Q: What does r2SCAN meta-GGA give for V3RuS6 (No. 2)?
A: The spontaneous magnetization is 0.071 T and the spin polarization at the Fermi level is 81 %.

Q: What does r2SCAN+rVV10 give for Pu2ThNa3Se6 (No. 12)?
A: The spontaneous magnetization is 0.40 T and the spin polarization at the Fermi level is 100 %.

Q: What does r2SCAN meta-GGA give for Co4GeAs3 (No. 6)?
A: The spontaneous magnetization is 0.054 T and the spin polarization at the Fermi level is 49 %.

Q: What does r2SCAN meta-GGA give for Ga3AgBa4 (No. 25)?
A: The spontaneous magnetization is 0.024 T and the spin polarization at the Fermi level is 2 %.